First-principles data

compound; symmetry; case; method; remark; result
W diffusion along the Rh Σ5(001) twist GB (fcc); -; -; RPBE; the same calculation in r2SCAN missed its lab check; E_segr vs the solute in its ground-state site in bulk Rh (<0 = bound) -0.15 eV
ZrSiO4; No. 141; oxygen divacancy (V_O–V_O), charge +1, spin 1/2, about C2v symmetry, nucleus: Zr with 6 O at 2.11 to 2.23 Å, 2.95 Å from the atom with the most spin; PBEsol on HSE06 geometries; "hardly checked against measurements for such a metal; the orbital term is left out, and may be large; the isotropic part lacks core polarization"; b(⁹¹Zr) (axial hf coupling, A∥ = a + 2b) -4.36 MHz
RuH2(PF3)* dissociation to RuH(PF3)* + H* on the RuAl(110) surface exposing both Al and Ru; -; -; RPBE//rev-vdW-DF2; a ligand is bound by another atom than usual; forward activation barrier from the adsorbed reactant 0.10 eV
SiO2(0001) (α-quartz, 9.7 geminal SiOH/nm²); -; "etch step (*O)SiF3 + F2(g) → *OF + SiF4(g) (F2 breaking the last Si-O back bond; once the site has reacted with 1 HF), 1.44 nm² surface cell"; r2SCAN+rVV10; -; dipole moment change Δμ_z per cell (z pointing out of the surface, after minus before the step, any volatile product removed) 0.04 e Å